Calculated properties

[LDA] β-GaSe [P63/mmc], +0.5% uniaxial strain along [0001]: photon energy at which the absorption coefficient reaches 10 μm⁻¹ = 2.650 eV, reflectivity at 589 nm = 29.07 %, refractive index at a wavelength of 589 nm = 3.334, extinction coefficient k at 589 nm = 0.131, refractive index at a wavelength of 193 nm = 2.147, extinction coefficient k at 193 nm = 2.294 [measured: unstrained GaSe (phase not stated): refractive index = 3 (at 514 nm)]